{"formula": "a-InGaZnO (In:Ga:Zn = 1:4:1)", "case": "O atom (bonded to 1 In, 2 Ga and 1 Zn; to 1 In and 2 Ga without the defect; 3.96 Å from the defect) at an O vacancy holding two H (charge +2; as one H on metal and a hydroxyl; the missing O was bonded to 2 Ga and 1 Zn; nearest metals Ga at 1.8 Å, Ga at 1.9 Å, Zn at 2.6 Å, Ga at 2.9 Å and Ga at 3.7 Å)", "xc": "r2SCAN", "remark": "such values missed their lab check; a learned potential made the glass", "quadrupole coupling C_Q of ¹⁷O [MHz]": 1.87, "field-gradient asymmetry η": 0.82}
{"formula": "amorphous In-Ga-Zn oxide (In:Ga:Zn = 2:3:1)", "case": "O atom (neighbours Ga at 1.94 Å (which has 5 O), In at 2.14 Å (6 O), Zn at 2.14 Å (4 O), In at 2.17 Å (6 O); 4.0 Å from the defect) at an O vacancy holding one H (charge +1; as H on metal; the missing O was bonded to 2 Ga and 1 Zn; nearest metals Ga at 1.7 Å, Ga at 1.7 Å, Zn at 2.6 Å, Ga at 3.5 Å and Zn at 3.5 Å)", "xc": "r2SCAN", "remark": "such values missed their lab check; a learned potential made the glass; includes a lasting rearrangement of the glass", "quadrupole coupling C_Q of ¹⁷O [MHz]": -1.88, "field-gradient asymmetry η": 0.62}
{"formula": "amorphous In-Zn oxide (In:Zn = 5:1)", "case": "O atom (neighbours Zn at 1.97 Å (which has 4 O), In at 2.23 Å (5 O), In at 2.27 Å (5 O), In at 2.33 Å (6 O); 2.8 Å from the defect) at interstitial H (charge -1; as H on metal; nearest metals In at 1.7 Å, In at 1.8 Å, In at 2.7 Å, Zn at 3.4 Å and Zn at 3.6 Å)", "xc": "r2SCAN", "remark": "such values missed their lab check; a learned potential made the glass; usually not the lowest form at this charge; the sign means little, as η is near 1", "quadrupole coupling C_Q of ¹⁷O [MHz]": 1.53, "field-gradient asymmetry η": 0.92}
{"formula": "amorphous Ga-Zn mixed oxide with a molar Ga-to-Zn ratio of 5:1", "case": "O atom (bonded to 3 Ga; 3.82 Å from the defect) at interstitial H (charge -1; as H on metal; nearest metals Ga at 1.7 Å, Ga at 1.8 Å, Ga at 2.8 Å, Ga at 3.0 Å and Ga at 3.6 Å)", "xc": "r2SCAN", "remark": "such values missed their lab check; a learned potential made the glass; usually not the lowest form at this charge; includes a lasting rearrangement of the glass", "quadrupole coupling C_Q of ¹⁷O [MHz]": 5.00, "field-gradient asymmetry η": 0.57}
{"formula": "amorphous In-Ga mixed oxide with a molar In-to-Ga ratio of 1:1", "case": "O atom (bonded to 2 In and 2 Ga; to 2 In and 1 Ga without the defect; 2.83 Å from the defect) at an O vacancy with one H 2.4 Å away (charge -1; as H on metal; the missing O was bonded to 1 In and 2 Ga; the metals nearest to the vacant site are Ga at 1.3 Å, In at 1.9 Å, Ga at 2.2 Å, Ga at 3.6 Å and In at 3.6 Å)", "xc": "HSE06 on r2SCAN geometries", "remark": "such values missed their lab check; a learned potential made the glass; metals trap two of the electrons, and in HSE06 such forms are almost never as stable as charge +1", "quadrupole coupling C_Q of ¹⁷O [MHz]": 4.50}
{"formula": "amorphous In-Ga-Zn oxide (In:Ga:Zn = 2:1:3)", "case": "O atom (bonded to 2 Ga and 1 Zn; 2.65 Å from the defect) at interstitial H (charge +1; as a hydroxyl; nearest metals Ga at 2.4 Å, In at 2.5 Å, Zn at 2.6 Å, Zn at 2.7 Å and In at 3.2 Å)", "xc": "r2SCAN", "remark": "such values missed their lab check; a learned potential made the glass; includes a lasting rearrangement of the glass", "quadrupole coupling C_Q of ¹⁷O [MHz]": 3.90, "field-gradient asymmetry η": 0.77}
{"formula": "a-InGaZnO (In:Ga:Zn = 1:3:2)", "case": "O atom (bonded to 1 Ga and 2 Zn; 3.07 Å from the defect) at an O vacancy with one H 2.2 Å away (charge -1; as H on metal; the missing O was bonded to 3 Ga; the metals nearest to the vacant site are Ga at 1.6 Å, Ga at 1.6 Å, Ga at 2.5 Å, Ga at 3.2 Å and Ga at 3.3 Å)", "xc": "r2SCAN", "remark": "such values missed their lab check; a learned potential made the glass; metals trap two of the electrons, and in HSE06 such forms are almost never as stable as charge +1", "quadrupole coupling C_Q of ¹⁷O [MHz]": 4.44, "field-gradient asymmetry η": 0.43}
{"formula": "amorphous In-Zn mixed oxide with a molar In-to-Zn ratio of 2:1", "case": "O atom (bonded to 3 In and 1 Zn at 2.04 to 2.24 Å), quenched sample no. 3, free of defects", "xc": "r2SCAN with semicore states", "remark": "such values missed their lab check; a learned potential made the glass", "quadrupole coupling C_Q of ¹⁷O [MHz]": -1.30}